## hafnium niobium silicide (HfNbSi₄) (P6₂22)
r²SCAN results
mean atomic volume: 15 Å3/atom

## gadolinium beryllium oxide (Gd₂Be₂O₅) (C2/c)
r²SCAN results
magnetization M: 0.0 μB/atom

## yttrium cobalt silicide (Y₄Co₇Si₆) (Im3̄m)
the learned potential PET-OMATPES, at its own relaxed structure and not DFT's results
volume per atom (ML potential): 14.99 Å3/atom
E_f (MLIP): -0.583 eV per atom
ΔE above competing phases (ML potential): 125 meV per atom

## Pd₃S₄Cl₂ (C2/m)
r2SCAN+rVV10 results
calculated energy gap: 0.7 eV

## TlInSi₂Se₆ (Fdd2)
r2SCAN+rVV10 results
mean atomic volume: 28 Å3/atom

## Na₂Fe₂OSe₂ (I4/mmm)
r²SCAN results
density ρ: 4.51 g/cm^3
energy relative to competing phases: 56 meV per atom
energy of cohesion: 3.82 eV per atom

## wurtzite ZnO (P6₃mc)
r²SCAN results
magnetization M: 0.0 μB/atom
measured: ZnO (P63mc): saturation moment per atom = 0.0045 μB (298 K, defect-induced magnetism, 480 nm thick film, maximum versus thickness; bulk is diamagnetic, SQUID magnetometry)

## MnSiF6 (P-31c)
r2SCAN+U results
remark: the magnetic order is undecided
largest local moment: 4.31 Bohr magnetons
spontaneous magnetization: 0.00 T
energy of the lowest non-ferromagnetic order relative to the ferromagnetic state: 0.0 meV per magnetic atom

## TlWSe₂Br (Pca2₁)
HSE results
calculated energy gap: 1.9 eV

## lithium copper iron telluride (LiCuFe₂Te₄) (I4̄2m)
HSE results
calculated minimum direct band gap: 1.27 eV

## Mg₂SbI (P3̄m1)
r2SCAN+rVV10 results
density ρ: 4.15 g/cm^3
energy relative to competing phases: 39 meV per atom
energy of cohesion: 2.70 eV per atom

## Cd₂GeSe₄ (I4̄)
an optimally tuned hybrid (PBE-based) results
SR exact-exchange weight from optimal tuning: 30.4 %
⟨r²⟩ − ⟨r⟩² of the Wannier function used for tuning: 2.88 Å²

## cobalt beryllium boride (CoBeB) (Cmcm)
r²SCAN results
mean atomic volume: 8 Å3/atom

## uranium ruthenium arsenide (URuAs₂) (P4/nmm)
r²SCAN results
density ρ: 10.52 g/cm^3
energy relative to competing phases: 58 meV per atom
energy of cohesion: 5.12 eV per atom
density of states at the Fermi energy: 0.67 per eV per atom

## BrF (Cmc21)
HSE results
calculated minimum direct band gap: 2.76 eV

## cesium nickel chromium bromide (CsNiCrBr₆) (F4̄3m)
GGA-PBE results
formation energy from the elements: -0.7 eV per atom

## beta-SnS (Cmcm)
HSE results
calculated minimum direct band gap: 1.11 eV
measured: SnS (orthorhombic, Pnma): smallest direct gap = 1.3 eV (approximate)

## C14 Laves phase ThMn₂ (P6₃/mmc)
r²SCAN results
largest local moment: 3.81 Bohr magnetons
spontaneous magnetization: 0.03 T
absolute value of the spin polarization at EF: 1 %
energy of the lowest non-ferromagnetic order relative to the ferromagnetic state: -136 meV per magnetic atom

## W₃BP₂ (Amm2)
GGA-PBE results
density ρ: 13.03 g/cm^3
energy relative to competing phases: 64 meV per atom
energy of cohesion: 6.74 eV per atom
density of states at the Fermi energy: 0.37 per eV per atom

## thallium manganese palladium fluoride (Tl₂MnPdF₆) (P4/mmm)
r2SCAN+U results
largest local moment: 4.13 Bohr magnetons
spontaneous magnetization: 0.00 T
energy of the lowest non-ferromagnetic order relative to the ferromagnetic state: -200 meV per magnetic atom

## francium cesium telluride (Fr₂CsTe₂) (R3̄m)
r²SCAN results
formation energy from the elements: -1.1 eV per atom

## DySBr (Pmmn)
r2SCAN+rVV10 results
density ρ: 5.26 g/cm^3
energy relative to competing phases: -2 meV per atom
measured: density = 5.24 g/cm³ (FeOCl type, X-ray density)

## (NH4)2WCl6 (Fm-3m)
r2SCAN+rVV10 results
magnetization M: 0.0 μB/atom

## cesium mercury telluride (Cs₂HgTe₂) (C2/m)
GGA-PBE results
calculated minimum direct band gap: 1.68 eV

## rubidium manganese chromium fluoride (RbMnCrF₆) (F4̄3m)
r²SCAN results
formation energy from the elements: -3.1 eV per atom

## cerium magnesium arsenide (CeMg₅As₄) (P3̄m1)
r²SCAN results
mean atomic volume: 22 Å3/atom

## potassium mercury fluoride (KHgF₃) (Pm3̄m)
r²SCAN results
formation energy from the elements: -2.1 eV per atom

## PdPtSe2 (P42/m)
r²SCAN results
shear elastic modulus: 32 GPa
Young's modulus of elasticity: 88 GPa

## lithium neodymium selenide (LiNdSe₂) (P3m1)
r2SCAN+rVV10 results
remark: 4f moments left out
magnetization M: 0.0 μB/atom

## La₂Ni₁₁Al₆ intermetallic (R3̄m)
r²SCAN results
mean atomic volume: 14 Å3/atom

## Ca6GeBi2 (P-62m)
r2SCAN+rVV10 results
formation energy from the elements: -0.8 eV per atom

## FeGa₂ intermetallic (I4̄2d)
r²SCAN results
mean atomic volume: 14 Å3/atom